In₃Se₂S₂ in C2/m, No. 12 was studied in r2SCAN+rVV10, where its plasma frequency along the a axis equals 1.88 eV, its b-axis plasma frequency equals 4.13 eV, its plasma frequency ωp along c equals 4.12 eV and its ωp (maximum over directions) equals 4.13 eV.